Calculated properties

wurtzite AlN, Be_Al–Hᵢ center, charge -1, spin 1/2, about Cs symmetry, nucleus: Al with 4 N at 1.87 to 1.91 Å, 3.86 Å from the atom with the most spin, mean of 2 alike | PBEsol on HSE06 geometries (remark: this charge is never the stable one; the isotropic part lacks core polarization) | a_iso(²⁷Al): 50.4 MHz | b(²⁷Al) = (A_∥ − A_iso)/2: 3.71 MHz